Simulation summary

CH3C(C)(CH3)NH2 adsorbed on Co(0001) by r2SCAN+rVV10//rev-vdW-DF2 (remark: the same calculation in rev-vdW-DF2 missed its lab check) => formation energy (gas-phase references: CH4, NH3, H2) 3.37 eV
the gas-phase dissociative electron attachment e⁻ + CH2=CHCN → C2H3 + CN⁻, parent molecule: acrylonitrile by r2SCAN-D4//ωB97X-D3(BJ) (remark: not checked against measurements) => thermochemical threshold Eth(0 K) 1.72 eV
bare Rh(111), surface Rh atom (bonded to 9 Rh, and to N of the adsorbate; 0.2 Å above the adsorbate-free surface's top heavy atom) beside intact adsorbed SiMe3(NMe2), coverage 1.01 per nm² by PBEsol ΔSCF on r2SCAN+rVV10 geometries (remark: its lab check passed, but had no case like this) => Rh 3d5/2 BE (vs. EF, one-point calibration to experiment) 307.00 eV, Rh 3d5/2 core-level shift with respect to the substrate line -0.22 eV
gas-phase reaction B(CH2tBu)Cl2 → BCl2 + CH2tBu by a collision-limit estimate on PBE0-D3(BJ) (remark: not checked against measurements) => log10 of an upper bound on the high-pressure rate constant in s⁻¹ at 200 °C -25.5, log10 of an upper bound on the high-pressure rate constant in s⁻¹ at 300 °C -17.4, log10 of an upper bound on the high-pressure rate constant in s⁻¹ at 400 °C -11.8
amorphous InGaZnO4 generated with a cooling rate of 3 K/ps, O atom (bonded to 1 In, 1 Ga and 1 Zn; 2.85 Å from the defect) at an O vacancy (charge +2; the missing O was bonded to 1 In, 1 Ga and 2 Zn; nearest metals Ga at 1.9 Å, In at 2.1 Å, Zn at 2.5 Å, Zn at 2.5 Å and In at 3.7 Å) by r²SCAN (remark: such values missed their lab check; a learned potential made the glass) => ¹⁷O quadrupole coupling C_Q (eQV_zz/h) 4.95 MHz, η (EFG) 0.50
bare Mo(110) surface, full inhibitor layer of diethyl disulfide (bound by Et2S2 → 2 C2H5S*), 1.54 nm² periodic slab, molecular surface concentration 2.6 nm⁻² by r2SCAN+rVV10 (remark: this method missed its lab check on layers' densities and losses) => mean per-molecule reaction energy (ΔE) -5.39 eV, ΔE_rxn for re-adsorbing the most weakly bound molecule -4.63 eV
polar orthorhombic zirconia, B-for-O substitution (BO), site 4a, local environment Zr: 4, O: 3, mean bond length at the site 2.35 Å by r2SCAN with HSE06 band edges (remark: a charge may not be stable; the host's gap may be too narrow) => (+/3-) charge transition level above the VBM 4.19 eV, (+/3-) charge transition level below the CBM 1.31 eV
Si(100)-(2×1), with one H on each dimer atom, etch step (*Ge)2(*GeH)SiF + HF(g) + H2O(g) → (*Ge)2SiF2 + *GeH2 + H2O(g) (HF breaking the Si-Ge dimer bond, with H2O as the proton's relay; Ge in place of three of the site's Si neighbours), 1.18 nm² cell by ωB97M-V//r2SCAN+rVV10 (remark: r2SCAN+rVV10 missed its lab check on barriers; a higher saddle may lie on the way; a lower path may exist; the saddle covers only a later part of the step; the saddle covers only part of the step) => barrier for the reverse step, starting from the adsorbed products 1.89 eV
Σ3 (111)[1-10] symmetric tilt grain boundary in fcc Cu, pulled along its normal at 0 K with the lateral lattice held, 12-site bicrystal 2.5 Å across at its narrowest with boundaries 12 Å apart by r²SCAN (remark: not checked against measurements; too small to tell from the scatter between runs) => change in the ideal tensile strength from the perfect crystal's (that being pulled the same way in its smallest cell) -0.3 %
α-cristobalite SiO2(101) with 4.9 single Si-OH groups per nm², reaction O-SiMe2(NMe2)* + H → O-SiMe2(NMeCH2)* + H2 (hydrogen abstraction by a radical; following O-H* + SiMe2(NMe2)2 → O-SiMe2(NMe2)* + HNMe2; the grafted Si is bonded to one O of the surface), cell cross-section 1.63 nm² parallel to the surface by r2SCAN+rVV10 => zero-point energy correction to the activation energy from the adsorbed state -0.08 eV, zero-point vibrational contribution to the energy of the activated complex, relative to the separated reactants -0.07 eV, ZPE shift of the initial-state adsorption energy (before reaction) 0.01 eV, zero-point energy correction to the reaction energy from the separated reactants to the separated products -0.11 eV
transition state of the gas-phase reaction MoH2Cp2 + Si(OH)(OSiH3)3 → MoHCp2(OH) + SiH(OSiH3)3, singlet path; second reactant: a molecular model of a lone silanol; surface modeled: silica by ωB97X-D3(BJ) => Si-H distance (forming bond) 1.57 Å, forming-bond Si-H Mayer BO 0.70
amorphous W2C, without spin by r²SCAN (remark: not checked against measurements; a learned potential made the glass; rough, from one cell) => bulk modulus 310 GPa
gaseous RuH(CO)3⁻, singlet, anion of: tricarbonylhydridoruthenium by ωB97X-D3(BJ) => Hirshfeld charge on Ru 0.02 e, Hirshfeld charge on H -0.18 e, lowest CO ligand charge (Hirshfeld) -0.29 e, maximum Hirshfeld ligand charge q_max(CO) -0.25 e
gaseous MoF5(OH)⁻, doublet, anion of: pentafluoro(hydroxo)molybdenum by ωB97X-D3(BJ) => maximum F-Mo-O angle 179 deg
H* + Ru(CH3)Cl(CO)3* → CH4* + RuCl(CO)3* on Al-terminated RuAl(100) by rev-vdW-DF2 => Ru-C bond length in the transition state (breaking bond) 2.32 Å, C–H distance in the transition state, forming bond 1.67 Å, imaginary frequency of the transition state (magnitude, rigid slab) 885 cm^-1, Bader charge on the adsorbate in the transition state (net) -2.65 e, ΔE_ZPE‡ for the forward reaction -0.01 eV
H–I bond cleavage (HI* → H* + I*) on the O-covered (14.5 atoms/nm²) Si termination of tetragonal MoSi2(112), 1.24 nm² of surface per periodic cell by harmonic transition-state theory on RPBE//rev-vdW-DF2 (remark: the surface itself rearranges; the layer has a lower arrangement that the search missed; may include a further rebuilding of the surface) => lg(k_fwd/s⁻¹) at 200 °C 10.9, lg(k_fwd/s⁻¹) at 300 °C 11.2, lg(k_fwd/s⁻¹) at 400 °C 11.4
gaseous WCl5(NCO)⁺, doublet, cation of: pentachloro(isocyanato)tungsten by ωB97X-D3(BJ) => maximum Cl-W-N angle 169 deg
gas-phase reaction Ru(cymene) + Si(OH)(NH2)3 → RuH(OSi(NH2)3)(cymene), second reactant: a molecular model of a silanol on nitride; surface modeled: silicon nitride; cymene: p-cymene by ωB97M-V//ωB97X-D3(BJ) (ωB97X-V for some structures) (remark: not checked against measurements; another of the model's groups binds in the highest saddle, which may lie too low) => enthalpy of activation at 298 K (triplet pathway, from separated reactants) -6.9 kJ mol⁻¹
beta-silicon nitride, C-for-Si substitution paired with a P-for-Si substitution (CSi–PSi), charge 0, spin 1/2, about C1 symmetry, nucleus: Si with 4 N at 1.72 to 1.74 Å, 2.52 Å from the atom with the most spin by r2SCAN on HSE06 geometries => spin-up minus spin-down electron count in the atom's Voronoi cell 0.034 electrons
Ti(CH2)/C49-TiSi2(021) (Si-terminated, a < c < b) by r2SCAN+rVV10//rev-vdW-DF2 (remark: the same calculation in rev-vdW-DF2 missed its lab check) => formation energy relative to Ti(s), CH4(g) and H2(g) 0.03 eV
amorphous InGaZnO_x (In/Ga/Zn molar ratio 2/1/1), O atom (bonded to 3 In and 1 Ga at 1.92 to 2.28 Å), pristine, quenched model 2 by HSE06 on r2SCAN geometries (remark: such values missed their lab check; a learned potential made the glass) => ¹⁷O quadrupole coupling C_Q (eQV_zz/h) -1.72 MHz
wurtzite ZnO alloyed with Mg at 33.3% of the cation sites, (0001) thin film, in-plane biaxial strain +2%, one Zn32Mg16O48 quasirandom supercell, homogeneous ferroelectric switching along the path through the planar h-BN-like configuration by r2SCAN+rVV10 (remark: not checked against measurements) => transition-state energy for polarization switching, relative to the initial polar state 97.6 meV per formula unit, energy of the polarization-reversed state with respect to the starting state, for a fixed dopant arrangement -0.1 meV per formula unit
zinc blende GaN with B on 20.8% of the cation sites, stress-free, one quasi-random Ga38B10N48 cell by r2SCAN+rVV10 => effective coordination number of Ga 4.0, mean Ga bond length 1.929 Å, effective coordination number of B 3.8, mean B bond length 1.628 Å, effective coordination number of N 3.3, mean N bond length 1.809 Å
2H-MoS2 (P63/mmc) with Ta on 4.17% of the Mo sites (7.7×10²⁰ cm⁻³), bulk layered crystal, periodic array of neutral dopants, at the undoped r2SCAN+rVV10 lattice, no spin-orbit coupling by TASK on r2SCAN+rVV10 geometries (remark: not checked against measurements) => EV − EF 0.365 eV, conduction band edge energy measured from the Fermi level 1.537 eV
wurtzite AlN with Si on 6.25% of the cation sites and compensating vacancies on 2.08% of the cation sites, stress-free, one quasi-random Al44Si3N48 cell, single domain by HSE (remark: not checked against measurements) => e33 1.53 C/m², e31 -0.58 C/m², e15 -0.33 C/m², clamped-film piezoelectric coefficient e31,f -1.02 C/m²
wurtzite AlN alloyed with Y at 16.7% of the cation sites, (0001) film, +2% biaxial strain, one Al40Y8N48 SQS, lowest-barrier unconstrained switching path found, 48 f.u. by r2SCAN+rVV10 => average volume per cation in the transition-state structure 23.56 Å3, c/a at the transition state 1.530, calculated bandgap energy (at the transition state) 3.44 eV
GaN(0001), with OH on three in four of the top Ga atoms and H2O on the rest, reaction O-H* + MoO2Cl2 → O-MoO2Cl* + HCl (first ligand exchange), cell cross-section 1.05 nm² parallel to the surface by ωB97M-V//r2SCAN+rVV10 (remark: not checked against measurements; the polar slab has an unscreened field) => reaction energy ΔE, separated reactants → separated products, at the most favorable site found -0.93 eV
amorphous Al2O3 with 7.2 OH per nm², reaction OH* + OctSH → C8H17S* + H2O (OctSH = 1-octanethiol), 2.22 nm² cell by r2SCAN+rVV10 (remark: not checked against measurements; one patch of a glass that a learned potential made; the slab has a lower form) => ΔEr for forming the adsorbed products from the non-interacting reactants -0.48 eV, ΔE_rxn (separated reactants → separated products) -0.03 eV, ΔE, separated reactants → separated products, annealed surface -0.17 eV, desorption energy of the gaseous by-product 0.45 eV
wurtzite GaN co-doped with Li (4.17% of cation sites) and Hf (8.33% of cation sites), no applied stress, one SQS realization with cell contents Ga42Hf4Li2N48 by r2SCAN+rVV10 => average Born effective charge of Ga perpendicular to the c axis 2.66 e, average Born effective charge of Ga along the c axis 2.79 e, average Born effective charge of Hf perpendicular to the c axis 3.52 e, average Born effective charge of Hf along the c axis 3.98 e, average Born effective charge of Li perpendicular to the c axis 0.94 e, average Born effective charge of Li along the c axis 1.00 e
a-Si4O5N2, one NH3 molecule, transition state, bottleneck of one cell, ring atoms: 8 Si, 4 N and 4 O, center to nearest atom of unperturbed glass: 1.95 Å, shortest contact: 2.32 Å for H–O by r2SCAN+rVV10 (remark: a learned potential made the glass) => 7th largest harmonic wavenumber of the guest species with the host immobilized 480 cm^-1, 8th largest harmonic wavenumber of the guest species with the host immobilized 470 cm^-1, 9th largest harmonic wavenumber of the guest species with the host immobilized 300 cm^-1, 10th largest harmonic wavenumber of the guest species with the host immobilized 240 cm^-1, 11th largest harmonic wavenumber of the guest species with the host immobilized 190 cm^-1
the reaction CH2OH* → CH2* + OH* on Ni(111) by harmonic transition-state theory on RPBE//rev-vdW-DF2 => lg(k_fwd/s⁻¹) at 200 °C 6.8, lg(k_fwd/s⁻¹) at 300 °C 7.9, lg(k_fwd/s⁻¹) at 400 °C 8.7, log10 kb (s⁻¹ per site, unit coverages) at 300 °C 2.4
zinc and silicon co-doped GaN, hexagonal BN-like polymorph with planarity enforced, 12.5% and 12.5% of cation sites respectively, no applied stress, one SQS realization with cell contents Ga36Zn6Si6N48 by r2SCAN+rVV10 => effective coordination number of N 3.5, mean N bond length 1.920 Å